formula; space group; case; theory; band gap of the bands used, in HSE06 with spin-orbit coupling, negative for an overlap [eV]
wurtzite-stannite Cu2CdSiS4; -; temperature: 600, bands: hse06, doping: 21; r²SCAN's bands fitted to HSE06's (with spin-orbit coupling); 2.33
barium palladium arsenide Ba4PdAs2; I-42d; temperature: 600, bands: hse06, doping: 19; r²SCAN's bands fitted to HSE06's (with spin-orbit coupling); 0.93